DFT (r2SCAN) predicts that a vanadium atom occupying an Al lattice site in rhombohedral LaAlO3 (lowest formation energy configuration for each q) (remark: rough, as the host's stress is far from linear; the supercell may bias an open shell's anisotropy; not checked against measurements) has a lowest principal value of the elastic dipole (positive if it expands the crystal) (charge +1, Fermi level at the valence band top) of 3.2 eV, a middle principal value of the elastic dipole (positive if it expands the crystal) (charge +1, Fermi level at the valence band top) of 4.6 eV and a highest principal value of the elastic dipole (positive if it expands the crystal) (charge +1, Fermi level at the valence band top) of 5.7 eV.
r2SCAN on HSE06 geometries gives Ga_Zr-N_O in monoclinic ZrO2 (charge +3, spin 1/2, on the O site with 3 Zr at a mean 2.09 Å, about C1 symmetry, nucleus: N with 2 O at 1.29 to 1.35 Å, 1 Ga at 1.94 Å and 1 Zr at 2.79 Å, part of the defect and with the most spin) (remark: in a test radical the isotropic part was over 25% off the all-electron value) an isotropic ¹⁴N hyperfine coupling a of 53.4 MHz and an axial ¹⁴N hyperfine coupling b (A∥ = a + 2b) of 31.9 MHz.
HISS gives a missing O atom with added H near the Al2O3-on-In-terminated-InP(001) interface (0.1 Å into the amorphous Al2O3 from interface 1, the upper cation-terminated (001) face of InP against Al2O3) (remark: one site in one model; includes a wider rearrangement of the stack; the passivant doesn't stay bonded at the defect; a nearby site is lower; a lower state of another sort isn't counted; not checked against measurements) a binding energy (positive if bound) relative to a free H atom (Fermi level at mid-gap of InP) of 3.63 eV.
HSE06 on r2SCAN geometries gives a Zn atom (neighbours O at 1.94, 2.00 and 2.09 Å; H at 1.53 Å; nearest metal Ga at 3.02 Å; 1.53 Å from the defect) at an O vacancy holding two H (charge 0; as two H on metals; the missing O was bonded to 1 In, 1 Ga and 1 Zn; nearest metals Ga at 1.8 Å, Zn at 1.9 Å, In at 2.2 Å, Ga at 3.2 Å and Ga at 3.5 Å) in non-crystalline In–Ga–Zn oxide with [In]:[Ga]:[Zn] = 3:2:1 (remark: such values missed their lab check; a learned potential made the glass) a quadrupole coupling C_Q of ⁶⁷Zn of -32.7 MHz and a field-gradient asymmetry η of 0.76.
PBE0-D3(BJ)//ωB97X-D3(BJ) gives the gas-phase protolysis V(N(CH3)2)4 + N2H4 → V(N(CH3)2)3(NH2NH) + HN(CH3)2 (remark: the same calculation in ωB97M-V missed its lab check on activation energies; part of the path wasn't followed, so the barrier may be higher) an activation enthalpy at 298 K (from separated reactants, doublet path) of 55.1 kJ/mol.
r2SCAN molecular dynamics predicts that one impact of a neutral 25 eV Ar atom on α-quartz SiO2(0001) with 9.7 geminal silanols per nm², after 9.7 exchanges per nm² of OH for Cl (incident along the normal, on a line that passes 1.93 Å from Cl 0.7 Å above the top and 0.54 Å from O 1.4 Å below the top, slab at 0 K, at the moment of the greatest force on the projectile) (remark: the total energy wasn't well conserved; one trajectory, not a mean) has a kinetic energy of the projectile of 9.57 eV.
r2SCAN+rVV10 predicts that hexagonal WSe2 (tungsten selenide) in #194 (2H phase, sheared along [1-100] on (0001), remaining stresses zero) has a volume change (at 1.4% shear strain) of 0.0 %, a volume change (at 2.4% shear strain) of 0.1 %, a volume change (at 3% shear strain) of 0.2 %, a volume change (at 3.5% shear strain) of 0.3 %, a volume change (at 4.4% shear strain) of 0.4 % and a volume change (at 5.2% shear strain) of 0.6 %.
LDA on r2SCAN+rVV10 geometries predicts that the Ni/o-Hf0.5Zr0.5O2/Ni stack in short circuit ((001)-oriented Pca2_1 film, (111)-oriented metal) (film thickness 8 cation planes, chemically ordered alloy, face-centered cubic nickel strained in-plane to match the film, atomically sharp interfaces, single-domain state, P measured from cubic fluorite) (remark: the same calculation in HSE06 missed its lab check) has an electron barrier (interface that the polarization points away from) of 1.57 eV, an electron barrier (interface that the polarization points toward) of 2.23 eV, a hole barrier (interface that the polarization points away from) of 2.43 eV and a hole barrier (interface that the polarization points toward) of 1.77 eV.
RPBE gives near-interface Si dangling bond (back bonds: 2 Si, 1 O) in HfO2 on Si(001) (0.6 Å into the Si from interface 2, the lower (001) face of Si against HfO2, total charge 0, reaction: Si-H + H2O → Si-OH + H2) (remark: one path at one site in one model; not checked against measurements) an energy of the initial state relative to the neutral passivated site alone and H2O in the gas of 0.56 eV, an energy of the transition state relative to the neutral passivated site alone and H2O in the gas of 2.05 eV and an energy of the final state relative to the neutral passivated site alone and H2O in the gas of -0.31 eV.
DFT (r2SCAN) gives a near-interface O vacancy in a-Al2O3/β-Ga2O3(-201) (at a depth of 1.1 Å in amorphous Al2O3 from interface 1, 3-fold coordinated by Al) (remark: one site in one model; a metastable level in HSE06; the same calculation in HSE06 missed its lab check) a transition level above valence band of β-Ga2O3 (+1/0) of 2.52 eV.
HSE06//r2SCAN+rVV10 gives the removal of one surface atom as GeH2(g) on Si0.5Ge0.5(100)-(2×1), each dimer atom carrying one H, after 2.4 HCl per nm² have adsorbed (surface unit cell of 1.23 nm²) (remark: not checked against measurements; a rebuilt layer, which a real surface needn't reach; an upper bound; one random arrangement of the alloy) a removal energy (at the easiest site found, with any ligands taken from the surface) of 2.82 eV.
RPBE ΔSCF on r2SCAN+rVV10 geometries gives a C atom (in CH3; bonded to 3 H, and to Pt of the surface) of the adsorbed product of the step OMe* → O* + CH3* (earlier: OMe is adsorbed alone) on bare Pt(111) surface (coverage = 0.94/nm2) (remark: the program warned about the relaxation's electronic state; the product may have lower forms) a core-level C 1s binding energy (from the Fermi level, calibrated to one measured line) of 283.07 eV.
RPBE on rescaled r2SCAN geometries gives the bound C–vacancy pair, with the vacancy on the Hf site, in cubic HfN (hafnium nitride) in #225 (C with 1 N in its first shell, host N relaxed away from lattice positions, Hf vacancy formation included, chemical potentials from diamond and elemental Hf) (remark: not checked against measurements) a solution energy (without zero-point energy) of 4.30 eV.
DFT (r2SCAN) gives the Sn_Ti defect in anatase TiO2 (total magnetic moment 1 μB for q = +1 and 0 μB for q = 0) (remark: one charge would lose its carrier to a band; such energies were too low in their lab check) a vertical emission energy if radiative (electron capture at charge +1) of 1.59 eV.
HISS gives V_O–N complex near the a-SiO2/a-InGaZnO4 interface, model 2 (depth in a-SiO2 = 0.5 Å, relative to interface 2) (remark: one site in one model; includes a wider rearrangement of the stack; an unsure charge correction; the same calculation in HSE06 missed its lab check) a transition level above valence band of amorphous InGaZnO4 (+4/+3) of 1.32 eV.
DFT (r2SCAN) predicts that a Si₂Ge-back-bonded Ge dangling bond near the interface of SiO2 with strain-free Si0.5Ge0.5(001) (0.5 Å into the Si0.5Ge0.5 from interface 2, total charge 0, reaction: Ge-H → bare Ge + H on a nearby anion) (remark: one path at one site in one model; the end is hardly a minimum; only H's modes are counted, with one too many at the saddle; the same calculation in HSE06 missed its lab check) has a zero-point correction to the forward barrier (with hydrogen) of -0.027 eV, a zero-point correction to the forward barrier (with deuterium) of -0.019 eV, a zero-point correction to the reverse barrier (with hydrogen) of -0.047 eV, a zero-point correction to the reverse barrier (with deuterium) of -0.034 eV, a zero-point correction to the reaction energy (with hydrogen) of 0.021 eV and a zero-point correction to the reaction energy (with deuterium) of 0.015 eV.